Calculated properties

Crystal & Symmetry & System & Theory & Result \\
\hline
monoclinic Cs2K3NpS6 & C2/m & Np-237 Moessbauer spectrometry & r2SCAN+rVV10 & isomer shift against NpAl2 (Np) -48 mm/s \\
orthorhombic CaSc5Ag6 & Immm & - & r²SCAN & absorption of a small sphere in water (400 to 700 nm) 31 μm²/μm³; absorption of a small sphere in water (700 to 1350 nm) 9.9 μm²/μm³ \\
monoclinic Ca4IrSn & C2/c & - & r²SCAN & mean interband ε2 from 800 to 2500 nm 21 \\
rhombohedral Ba7Ca2Mn5O20 & R-3m & - & r2SCAN+U & field gradient Vzz (Ca) -0.196 ×10²¹ V/m²; field gradient's asymmetry (Ca) 0.01; quadrupole coupling size (Ca) 0.193 MHz; highest NQR line (Ca) 0.041 MHz \\
tetragonal In4Sn4Bi & I4/mmm & - & r²SCAN & colour CIELAB (L*) 94; colour CIELAB (a*) 0.00; colour CIELAB (b*) 0.00; colour CIELAB (C*) 0.00 \\
rhombohedral potassium hexafluorogallate & R-3 & - & r²SCAN & nearest neighbours (Ga–F) 1.90 Å; nearest neighbours (K–F) 2.54 Å \\
hexagonal TmNi4B & P6/mmm & - & r²SCAN & reflectance (450 nm) 59 %; reflectance (550 nm) 62 %; reflectance (633 nm) 62 %; reflectance (650 nm) 62 % \\
orthorhombic Cu2MnGeS4 & Pmn2_1 & - & r²SCAN & net magnetic moment 0.00 μB per atom \\